DFT results

PBEsol run on TaCo7 [Fm-3m] finished: calculated band gap Eg = 0.00 eV
r²SCAN run on InPd6Te [P4/mmm], +2% axial strain in the [110] direction finished: mean ε_trans = -0.726 %
SCAN run on AlGa4Sb3As2 [R3m] finished: electronic DOS in a window of about ±0.2 eV centered on the Fermi energy = 0.029 states/eV per atom
r²SCAN run on Cu3Ag [P6_3/mmc] finished: heat of formation = 0.09 eV per atom